{"formula": "ordered Sn0.2Si0.3Ge0.5", "sg": "R3m", "case": "-1.5% isotropic strain within the (11-20) plane", "xc": "PET-OMat-S (machine-learned potential)", "energy relative to the unstrained cell [meV/atom]": 4.465, "mean in-plane stress, positive in tension [GPa]": -1.948}